Within HSE06 on r2SCAN geometries, an O atom (bonded to 2 Ga and 1 Zn; to 2 Ga and 2 Zn without the defect; 2.84 Å from the defect) at an O vacancy holding one H (charge -1; as H on metal; the missing O was bonded to 2 Ga and 1 Zn; nearest metals Ga at 1.3 Å, Ga at 2.0 Å, Zn at 2.1 Å, Ga at 3.1 Å and Ga at 3.3 Å) in amorphous gallium zinc oxide with an atomic Ga:Zn ratio of 2:1 (remark: such values missed their lab check; a learned potential made the glass; metals trap two of the electrons, and in HSE06 such forms are almost never as stable as charge +1) is found to have a ¹⁷O quadrupolar coupling constant C_Q of 5.16 MHz.

a single Co adatom on one layer of pseudomorphic Ag on Ru(0001) was studied in RPBE (remark: the same calculation in r2SCAN+rVV10 missed its lab check on metal adatoms; the added element's arrangement is assumed), where its adsorption energy referenced to the isolated gas-phase atom (negative if bound) equals -1.949 eV.

Within PBE0-D3(BJ)//ωB97X-D3(BJ), the gas-phase dissociative ionization e⁻ + NbCl3 → NbCl2⁺ + Cl + 2 e⁻ (remark: not checked against measurements) is found to have a thermodynamic energy threshold E_thr at 0 K of 12.34 eV.

the gas-phase reaction SiH3N(C(CH3)(NCH3))(CH3) → SiH3N(C(CH3)(N))(CH3) + CH3 was studied in a collision-limit estimate on ωB97M(2)//PBE0-D3(BJ) with Lindemann falloff (remark: not checked against measurements), where its decadic logarithm of the maximum rate coefficient in s⁻¹ at 300 °C in 100 Pa of N2 equals -11.7.

A N-on-O substitution in tetragonal BaTiO3 in P4mm, tetragonal (2c site, 2-fold coordinated by titanium, average site–Ti distance 1.99 Å) was studied in DD-RSH-CAM (remark: the perfect host is probably unstable at 0 K; an unsure finite-size correction; this method missed its lab check), where its charge-state transition level (4+/5+) referenced to the VBM equals 1.28 eV and its charge-state transition level (4+/5+) under the CBM equals 3.08 eV.

Within rev-vdW-DF2, the reaction SiCl3* → SiCl2* + Cl* on Ni(111) (remark: not checked against measurements) is found to have a reaction energy for separately adsorbed reactants and products of -0.64 eV.

Within HSE06 on r2SCAN+rVV10 geometries, defective CaTiO3 in the perovskite structure with 1 O vacancy and 2 Ti-site Al per 8 f.u. (relaxed to zero stress, lowest-energy configuration sampled, SG P1) (remark: not checked against measurements) is found to have a calculated bandgap of 3.8 eV.

Within B3LYP-D4/C-PCM, the third transition state in the aqueous cleavage of the Si-N bond of Si(NHSiH3)2(NH2)-NH2 (a cluster model of silicon nitride) by F⁻ (3 further explicit waters, etchant at 1 mol/L, associative path; at this point: Si-N breaks) is found to have a length of the Si–N bond to the leaving group of 2.657 angstrom and an imaginary frequency (absolute value) of 120 1/cm.

An O atom (bonded to 3 In and 1 Zn; 3.89 Å from the defect) at interstitial H (charge -1; as H on metal; nearest metals In at 1.7 Å, Ga at 3.1 Å, Ga at 3.5 Å, Zn at 3.7 Å and Ga at 3.7 Å) in low-density a-InGaZnO4 (ρ = 5.24 g/cm³) was studied in DFT-r2SCAN (remark: such values missed their lab check; a learned potential made the glass; usually not the lowest form at this charge; the sign means little, as η is near 1), where its ¹⁷O quadrupolar coupling constant C_Q equals -0.91 MHz and its η_Q equals 0.90.

β-AuCd (r2SCAN-relaxed structure) was studied in PBEsol + Boltzmann transport with a constant mean free path (remark: not checked against measurements; the lattice has imaginary phonons at 295 K in one or more functionals), where its three-axis average of the transverse orbital MR at a field-mean free path product of 100 T nm equals 0.43 %, its three-axis average of the transverse orbital MR at a field-mean free path product of 1000 T nm equals 17 %, its three-axis-averaged longitudinal orbital magnetoresistance at Bλ = 100 T·nm equals 0.18 % and its three-axis-averaged longitudinal orbital magnetoresistance at Bλ = 1000 T·nm equals 6.4 %.

Within r2SCAN ΔSCF, an O–Al defect pair (O_i–Al_Si) in 4H-SiC (4H polytype, charge -1, on the Si site with 4 C at 1.88 to 1.89 Å, atom: Al with 4 C at 1.99 to 2.07 Å and 1 O at 2.20 Å, part of the defect) (remark: such values missed their lab check, which had only other elements) is found to have an Al 2p BE shift referenced to the aluminum-on-silicon defect with charge -1 of 0.28 eV, an initial-state contribution to the Al 2p core-level shift relative to substitutional Al on the Si site in charge state -1 of 0.30 eV and a final-state screening term in ΔE_B(Al 2p) relative to Al_Si(q = -1) of -0.02 eV.

a parallel bilayer of WS2 with its upper layer shifted 5/12 of the cell's long diagonal from AbA AbA stacking (at +1% biaxial strain, sites lettered from the bottom, anions in capitals, AbA BcB is at 1/3) was studied in r2SCAN+rVV10 (remark: not checked against measurements), where its ΔE relative to AbA BcB stacking equals 8.20 meV per unit cell, its interlayer spacing d (between the facing atomic planes) equals 3.183 angstrom and its Δφ (electrostatic potential in vacuum, above minus below) equals -35.9 mV.